Calculations on C2H4 adsorbed on Al/Cu-terminated θ-CuAl2(101) with detailed balance with unit sticking on optB88-vdW//rev-vdW-DF2 (remark: the same calculation in rev-vdW-DF2 missed its lab check on binding energies) yield a log10 of the desorption rate constant in s⁻¹ (200 °C) of 10.9, a log10 of the desorption rate constant in s⁻¹ (300 °C) of 11.8 and a log10 of the desorption rate constant in s⁻¹ (400 °C) of 12.5.